SnGe7Te8 (R3m), (01-15) surface, outermost layer 4 Te, subsurface 3 Ge, from the bulk band edges
functional: HSE06
ionization potential: 4.49 eV